{"formula": "monoclinic HfO2", "sg": "P2_1/c", "case": "Nb_Hf, charge 0, spin 1/2, about C1 symmetry, nucleus: Nb with 7 O at 2.00 to 2.26 Å, part of the defect and with the most spin", "xc": "HSE", "remark": "transition-metal guests' couplings missed their lab check; the orbital term is left out, and may be large", "axial ⁹³Nb hyperfine coupling b (A∥ = a + 2b) [MHz]": 112}